Formula & Space group & Method & Remark & Result \\
\hline
trigonal B$_2$S$_3$ & P3$_1$21 & MACE-MPA-0+D3(BJ) (machine-learned potential) & without LO-TO splitting & highest-frequency Γ mode without LO–TO splitting 903 cm-1 \\
trigonal Ni$_5$CuIn$_9$ & P31m & PET-OMat-S (machine-learned potential) & - & modulus of rigidity (Hill average) 42.53 GPa; VRH Young's modulus 109.7 GPa; C$_{11}$ 132.1 GPa; C$_{12}$ 64.26 GPa; C$_{13}$ 52.61 GPa; C$_{33}$ 182.7 GPa \\
orthorhombic YWO$_4$ & Cmmm & MACE-MPA-0 (machine-learned potential) & - & average volume per atom 14 Å^3/atom \\
rhombohedral TiV$_3$C$_3$ & R3m & PET-MAD-S 1.6 (machine-learned potential) & - & average volume per atom 10 Å^3/atom \\